{"compound": "Zr3Sb", "space_group": "I-4", "system": "(110) surface", "method": "r2SCAN+rVV10", "surface energy [J/m²]": 1.67}
{"compound": "GdTiO3", "space_group": "Pnma", "system": "(100) surface", "method": "r2SCAN+U", "adsorption energy of CO on a metal or metalloid ion [eV]": -1.19}
{"compound": "CaYIn6", "space_group": "P4/mmm", "method": "r2SCAN meta-GGA", "reflectance at 58.4 nm by TDDFT [%]": 0.50, "reflectance at 30.4 nm by TDDFT [%]": 0.54, "depth of absorption at 58.4 nm by TDDFT [nm]": 33.8, "depth of absorption at 30.4 nm by TDDFT [nm]": 18.5}
{"compound": "FeHfSi", "space_group": "Pnma", "method": "r2SCAN meta-GGA", "energy of formation [eV per atom]": -0.69}